We ran HSE06 on the (110) surface of MgRh2Si (Fm-3m) (10.5 Å film) (remark: doubtful) and found that its vacuum work function is 4.24 eV.
When the BaPt<sub>3</sub> (11-20) surface (R-3m) (4.5 Å thin film) is calculated with HSE06, the vacuum work function is 4.33 eV.
We ran LDA on the AgAl<sub>4</sub> (101) surface (I4/mmm) (11.4 Å thin film) and found that its vacuum work function is 4.16 eV.
When the (010) surface of ZrTi2Nb6 (C2/m) (4.6 Å film) is calculated with AM05, the vacuum work function is 3.77 eV.
When the MgRuCoSi (110) surface (F-43m) (10.3 Å thin film) is calculated with r2SCAN, the vacuum work function is 4.23 eV.
We ran AM05 on a (001)-oriented slab of MgV<sub>5</sub>Ru<sub>6</sub> (~13 Å slab cut parallel to {110} of the cubic parent structure, with Ni occupying the outermost Ru sites) and found that its vacuum work function is 3.94 eV.
When the SrAuIn (100) surface (Pnma) (11.5 Å thin film) is calculated with HSE12s, the vacuum work function is 3.79 eV.
We ran HSE06 on the Te (311) surface (Pm-3m) (10.5 Å thin film) and found that its vacuum work function is 5.01 eV. Experiment gives Te (P3121) a work function of 4.73 eV (approximate, photoelectric threshold).
We ran PBEsol on a (001) film of Ag2In (about 12 Å thick ({0001} on the underlying hexagonal axes)) and found that its vacuum work function is 4.37 eV.
We ran PBEsol on the Sc<sub>2</sub>Zn (100) surface (Pnma) (9.2 Å thin film) and found that its vacuum work function is 2.97 eV.
We ran HSE06 on the (101) surface of Ag2In2Sn (P4/mbm) (6.1 Å film) and found that its vacuum work function is 4.02 eV.
We ran PBEsol on a 2D form of Ta<sub>2</sub>WMo<sub>2</sub>S<sub>10</sub> and found that its vacuum work function is 5.84 eV.
We ran HSE03 on the SrIrZn<sub>2</sub> (11-20) surface (R-3m) (8.6 Å thin film) and found that its vacuum work function is 3.64 eV.
When the BaSc<sub>2</sub>S<sub>3</sub> (11-20) surface (P-3m1) (7.6 Å thin film) is calculated with HSE06, the vacuum work function is 2.13 eV.
When the MnPd<sub>3</sub>Al<sub>4</sub> (110) surface (P4/mmm) (6.3 Å thin film) is calculated with r2SCAN (remark: doubtful), the vacuum work function is 4.74 eV.
We ran r2SCAN+D3(BJ)-ATM on the Ti<sub>2</sub>Nb<sub>3</sub>N<sub>5</sub> (001) surface (C2/m) (14.5 Å thin film) and found that its vacuum work function is 3.18 eV.
We ran optB88-vdW on the Pd<sub>8</sub>As<sub>2</sub>P (100) surface (C2/m) (20.2 Å thin film) and found that its vacuum work function is 4.79 eV.
We ran r2SCAN on the (010) surface of Pd4Au3Sn2 (C2/m) (6.2 Å film) and found that its vacuum work function is 4.69 eV.
We ran MS0 on the FeAuSb<sub>4</sub> (010) surface (P2<sub>1</sub>/c) (12.8 Å thin film) (remark: doubtful) and found that its vacuum work function is 4.23 eV.
We ran PBEsol on the (11-20) surface of LaZrPd2Sb2 (P-3m1) (9.1 Å film) and found that its vacuum work function is 3.71 eV.
We ran PBEsol on the LaZrPd<sub>2</sub> (110) surface (P4/mmm) (9.5 Å thin film) and found that its vacuum work function is 3.14 eV.
When the LaC<sub>8</sub> (10-10) surface (P6/mmm) (8.6 Å thin film) is calculated with PBEsol, the vacuum work function is 1.85 eV.
We ran HSE06 on the (001) surface of Au6Ag2In (C2/m) (8.2 Å film) (remark: doubtful) and found that its vacuum work function is 4.91 eV.
We ran SG4 on the Hf<sub>2</sub>Te<sub>3</sub> (010) surface (P2<sub>1</sub>/m) (9.7 Å thin film) and found that its vacuum work function is 4.23 eV.